r²SCAN gives a neutral Ge vacancy (site 5 of 5) in Si8Ge5Sn3 (P3m1) (64-atom cell, from the pure elements) (remark: doubtful) a formation energy of 2.46 eV.
PBEsol predicts that a neutral C interstitial in Ca4HfNb3N8 (R-3m) (32-atom cell, from the pure elements) has a formation energy of 4.17 eV.
PET-MAD-S 1.6 (machine-learned potential) predicts that a neutral iridium-on-tantalum antisite defect in TaIr₅ (Cmmm, no. 65) (tantalum-rich, 36 atoms/cell) has a formation energy of 3.59 eV.
HSE06 gives the neutral fluorine interstitial in FrIBrCl (R3m, no. 160) (relative to the pure elements, supercell of 32 atoms) a formation energy of -0.65 eV.
PBEsol predicts that a neutral magnesium monovacancy in MgHfNi₄ (F-43m, no. 216) (relative to the pure elements, supercell of 24 atoms) has a formation energy of 1.83 eV.
HSE06 gives a neutral vanadium monovacancy in VIr₇ (Fm-3m, no. 225) (iridium-rich, 32 atoms/cell) (remark: doubtful: it includes the strain energy of another functional's geometry) a formation energy of 1.19 eV.
rVV10 predicts that a neutral mercury self-interstitial in Ca₂HgBr₆ (C2/m, no. 12) (relative to the pure elements, supercell of 27 atoms) has a formation energy of 0.97 eV.
vdW-DF2 predicts that a neutral gallium-on-scandium antisite defect (site 1 of 2) in Y₃Sc₂GaN₆ (Cm, no. 8) (relative to the pure elements, supercell of 36 atoms) (remark: doubtful: it includes the strain energy of another functional's geometry) has a formation energy of 4.61 eV.